Calculated properties

[HISS] interstitial H at the interfaces of Si₃N₄ on both polar surfaces of Al₀.₂₅Ga₀.₇₅N, 2.0 Å into Al₀.₂₅Ga₀.₇₅N from interface 2, N face (0001̄) of Al₀.₂₅Ga₀.₇₅N against Si₃N₄, bonded to 1 N at charge +1 and to 3 Al at charge -1 (remark: one site in one model; a metastable level in HSE06; the same calculation in HSE06 missed its lab check): transition level above valence band of Al0.25Ga0.75N (0/-1) = 2.14 eV
[HISS] N_O near the Al₂O₃/Al₀.₂₅Ga₀.₇₅N(0001) interface, 1.7 Å deep in a-Al₂O₃ on N-face Al₀.₂₅Ga₀.₇₅N (0001̄), interface 2, 3 Al neighbours (remark: one site in one model; the defect moves or rebonds away from this site; the same calculation in HSE06 missed its lab check): transition level above valence band of Al0.25Ga0.75N (0/-1) = 1.84 eV
[TASK] V_O near the interfaces of SiO₂ on polar-terminated Al₀.₂₅Ga₀.₇₅N, amorphous SiO₂ on Al₀.₂₅Ga₀.₇₅N(0001) (metal polarity), interface 1, 1.0 Å into the SiO₂, site with 1 bonds to Al and 1 to Si (remark: one site in one model; includes a wider rearrangement of the stack; the same calculation in HSE06 missed its lab check): transition level above valence band of Al0.25Ga0.75N (+2/0) = 1.87 eV